Simulation summary

At the PBE+D3(BJ) level, W substituting for Mo in VMoS2Se2 (P-6m2) (under +2.4% of biaxial strain in the (0001) plane (on the ordered crystal's own axes), 1 in 4) shows a mean density of states in a window of roughly ±0.4 eV centred on E$_{F}$ of 0.234 states/eV per atom, a spin polarization near the Fermi level of -15.47 %, a total magnetization of the cell of 3.608 Bohr magnetons and a largest local magnetic moment (spin contribution) of 0.846 Bohr magnetons.